Simulation summary

Formula & Space group & Case & Theory & Remark & Result & lab value \\
\hline
GaAlAsP & R3m & temperature: 300 & Boltzmann equation in the hybrid HSE06 & - & orientationally averaged κph at room temperature from the BTE with HSE06 force constants 47.89 W/(m·K); κL along the lowest-κ direction at room temperature (HSE06, BTE) 39.36 W/(m·K); highest-to-lowest directional ratio of lattice thermal conductivity κl at room temperature obtained by solving the BTE with HSE06 1.32; mean frequency-normalised phonon linewidth at room temperature from HSE06 Boltzmann transport 0.37 %; wave-like tunneling fraction of κL at room temperature from the Boltzmann transport equation with HSE06 0.20 % & - \\
GdCo2B2 & I4/mmm & - & r2SCAN & the magnetic order is undecided & maximum magnetic moment on an individual atom 7.06 Bohr magnetons; spontaneous magnetization 1.37 T; magnitude of the spin polarization at the Fermi level 7 %; energy gain of the FM state over the most stable alternative spin configuration 4 meV per magnetic atom & saturation moment per atom = 1.4 μB (single crystal) \\
(010)-oriented Zn3MoN4 surface & Pmn2_1 & - & r²SCAN+rVV10 & - & valence band maximum below the vacuum level 5.58 eV & - \\
KBaTa2O6 & P4/mmm & - & r2SCAN & - & bulk modulus B 202 GPa & - \\
triclinic RhBi2 & - & - & r²SCAN+D4 & - & formation energy from the elements -0.20 eV/atom & - \\
Ag2HgSiTe4 & I-4 & - & HSE06 & - & calculated direct gap Eg^dir 1.17 eV & - \\
GaAl2As3 & Cc & - & r²SCANh & - & volume 22.7 Å³ per atom & - \\
MnTeO4 & P2/c & - & r²SCAN+U & - & volume 11.8 Å³ per atom & - \\